Simulation summary

ORa2Sb2Sr2 in I4/mmm, tetragonal by r2SCAN+rVV10 => electric field gradient Vzz at Sb 0.31 ×10²¹ V/m², EFG asymmetry (Sb) 0.00, modulus of the antimony nuclear quadrupole coupling e²Qq/h 4.07 MHz, position of the highest-frequency peak in the antimony NQR spectrum 1.22 MHz, electric field gradient Vzz at O 2.01 ×10²¹ V/m², EFG asymmetry (O) 0.00
CaCu5-type Co5Th by r2SCAN => ωp 3.38 eV, vF,rms 2.75 ×10⁵ m/s, ρλ 15.3 ×10⁻¹⁶ Ω m², smallest intraband plasma frequency 3.08 eV, largest principal plasma frequency 3.89 eV, ρ0λ along the best axis 12.3 ×10⁻¹⁶ Ω m²
C9H10EuNO12 in P-1, triclinic by r2SCAN+rVV10 => average net Bader charge per N atom -1.34 e, average net Bader charge per H atom 0.59 e, average net Bader charge per Eu atom 2.23 e, average net Bader charge per C atom 0.92 e, average net Bader charge per O atom -1.26 e
BiCu2La3O8 in P4mm, tetragonal by r2SCAN => B/G 2.38, longitudinal sound velocity 5.38 km s⁻¹, transverse elastic wave velocity vt 2.79 km s⁻¹, average sound velocity 3.12 km s⁻¹, θD 384 K, minimum lattice thermal conductivity 1.0 W/(m K)
MgHf2Ti in P4/mmm by r2SCAN => ρλ along the worst axis 22.1 ×10⁻¹⁶ Ω m²
AgNSc3 in Imma, orthorhombic by r2SCAN => first-neighbor distance r(Sc–N) 2.22 Å, first-neighbor distance r(Sc–Ag) 2.74 Å
Ag4Y3Zn4 in Immm, orthorhombic by r2SCAN => ρλ along the worst axis 17.5 ×10⁻¹⁶ Ω m²
Sr3Mn2NbO9 in P-3m1 by r2SCAN+U => first-neighbor distance r(Mn–O) 1.93 Å, first-neighbor distance r(Nb–O) 1.97 Å, first-neighbor distance r(Sr–O) 2.70 Å
GeLaTi in I4/mmm, tetragonal by r2SCAN => ε″ (interband, 0.5 eV) 19, ε″ (interband, 0.75 eV) 21, ε″ (interband, 1 eV) 21, ε″ (interband, 1.25 eV) 21, ε″ (interband, 1.5 eV) 20, ε″ (interband, 2 eV) 17
GeSb2Ti4 in I4/mcm, tetragonal by r2SCAN (remark: metallic, and in good metals electrons carry most of the heat) => B/G 1.61, longitudinal sound velocity 5.11 km s⁻¹, transverse elastic wave velocity vt 2.98 km s⁻¹, average sound velocity 3.31 km s⁻¹, θD 369 K, minimum lattice thermal conductivity 0.86 W/(m K)
Ga3HfSc in Cmcm, orthorhombic by r2SCAN => σ_abs/V for a small spherical nanoparticle in water at λ = 400–700 nm 13 μm²/μm³, σ_abs/V for a small spherical nanoparticle in water at λ = 700–1350 nm 5.6 μm²/μm³
As2CeLaO2Zn2 in P4mm, tetragonal by r2SCAN => spontaneous magnetization 0.077 T, DOS spin polarization at EF 89 %